r²SCAN gives LaAu2CdGa2 in No. 164 (uniaxially strained by +1.5% along [0001]) (remark: doubtful) a strain-induced change in total energy of 0.675 meV atom⁻¹.
SevenNet-l3i5 (machine-learned potential) gives MnCo7 in No. 225 (+1% isotropic strain within the (001) plane) a strain-induced change in total energy of 0.964 meV atom⁻¹ and an average in-plane stress (tensile positive) of 1.427 GPa.
r²SCAN gives BaSrTi2O6 in P4mm (-0.8% biaxial strain in the (001) plane) a strain-induced change in total energy of 1.733 meV atom⁻¹ and an average in-plane stress (tensile positive) of -2.648 GPa.
GGA-PBEsol gives orthorhombic perovskite NdGaO3 (+3% biaxial strain in (001), no Poisson relaxation) (remark: doubtful: the run may have ended in a false, metastable or unconverged electronic or spin state) a strain-induced change in total energy of 46.26 meV atom⁻¹ and an average in-plane stress (tensile positive) of 10.29 GPa.
EAM (force field) predicts that B2 CoFe in Pm-3m (+1.6% uniaxial strain along [001]) has a strain-induced change in total energy of 0.668 meV atom⁻¹ and a uniaxial stress σ (positive in tension) of 1.183 GPa.
rVV10 predicts that C2N2S in No. 61 (+2% isotropic strain within the (100) plane) has a strain-induced change in total energy of 0.942 meV atom⁻¹ and an average in-plane stress (tensile positive) of 0.432 GPa.
MACE-MPA-0 (machine-learned potential) predicts that Sc2Se3 in No. 70 (uniaxially strained by -1.5% along [001]) has a strain-induced change in total energy of 1.524 meV atom⁻¹ and a uniaxial stress σ (positive in tension) of -1.339 GPa.
PET-OMat-S (machine-learned potential) gives Pt6ZnSb in No. 123 (+1.2% isotropic strain within the (001) plane) a strain-induced change in total energy of 2.489 meV atom⁻¹ and an average in-plane stress (tensile positive) of 1.990 GPa.
PET-OMAD-S (machine-learned potential) predicts that Au7Cu2In2 in No. 71 (+3% isotropic strain within the (001) plane) has a strain-induced change in total energy of 11.14 meV atom⁻¹ and an average in-plane stress (tensile positive) of 3.271 GPa.
r²SCAN predicts that Mg2LaTaO6 in No. 148 (+3% strain along the [11-20] axis, no transverse cell relaxation) has a strain-induced change in total energy of 9.388 meV atom⁻¹ and a uniaxial stress σ (positive in tension) of 7.972 GPa.
PET-OMAD-S (machine-learned potential) predicts that high-temperature BaSiO3 (+2.4% biaxial strain in (001), no Poisson relaxation) has a strain-induced change in total energy of 8.109 meV atom⁻¹ and an average in-plane stress (tensile positive) of 3.131 GPa.
CHGNet 0.3.0 (machine-learned potential) predicts that LaAu2Li2 in No. 139 (-1.6% isotropic strain within the (001) plane) has a strain-induced change in total energy of 1.863 meV atom⁻¹ and an average in-plane stress (tensile positive) of -0.872 GPa.
PET-OMAD-S (machine-learned potential) gives CrB-type ScSi in No. 63 (+3% isotropic strain within the (100) plane) a strain-induced change in total energy of 19.47 meV atom⁻¹ and an average in-plane stress (tensile positive) of 5.584 GPa.
PET-MAD-S 1.6 (machine-learned potential) gives Fr2PdF5 in No. 123 (+1% isotropic strain within the (001) plane) a strain-induced change in total energy of 0.634 meV atom⁻¹ and an average in-plane stress (tensile positive) of 0.472 GPa.
SevenNet-l3i5 (machine-learned potential) gives V3B2 in No. 127 (+0.8% isotropic strain within the (001) plane) a strain-induced change in total energy of 1.685 meV atom⁻¹ and an average in-plane stress (tensile positive) of 3.436 GPa.
r²SCAN gives Nb3TaVN5 in No. 8 (+2% isotropic strain within the (001) plane) a strain-induced change in total energy of 16.99 meV atom⁻¹ and an average in-plane stress (tensile positive) of 12.89 GPa.
rVV10 gives C12H4I4O2S4 in No. 2 (-1% isotropic strain within the (100) plane) a strain-induced change in total energy of 0.405 meV atom⁻¹ and an average in-plane stress (tensile positive) of -0.347 GPa.
GGA-PBEsol gives CdSn4Se5 in No. 87 (-1.5% isotropic strain within the (001) plane) a strain-induced change in total energy of 6.163 meV atom⁻¹ and an average in-plane stress (tensile positive) of -2.488 GPa.
GGA-PBEsol gives HfTaV2C4 in No. 12 (uniaxially strained by +4.5% along [100]) a strain-induced change in total energy of 29.16 meV atom⁻¹ and a uniaxial stress σ (positive in tension) of 20.70 GPa.
PET-MAD-S 1.6 (machine-learned potential) predicts that MgCd2Hg2Te5 in No. 119 (uniaxially strained by +2% along [001]) has a strain-induced change in total energy of 0.838 meV atom⁻¹ and a uniaxial stress σ (positive in tension) of 0.406 GPa.
PET-OMat-S (machine-learned potential) predicts that Ni3Cu3Ga2 in No. 47 (+3% isotropic strain within the (010) plane) has a strain-induced change in total energy of 11.12 meV atom⁻¹ and an average in-plane stress (tensile positive) of 4.601 GPa.
MACE-MPA-0 (machine-learned potential) predicts that CsPrCdSe3 in No. 63 (-3% isotropic strain within the (001) plane) has a strain-induced change in total energy of 9.422 meV atom⁻¹ and an average in-plane stress (tensile positive) of -1.526 GPa.
MS-PBEl gives AuCoO2 in P63/mmc (-1.5% uniaxial strain along [0001]) a strain-induced change in total energy of 2.853 meV atom⁻¹ and a uniaxial stress σ (positive in tension) of -5.440 GPa.
PET-OMat-S (machine-learned potential) gives TaRhCoZn in No. 216 (+2.4% isotropic strain within the (110) plane) a strain-induced change in total energy of 14.14 meV atom⁻¹ and an average in-plane stress (tensile positive) of 6.300 GPa.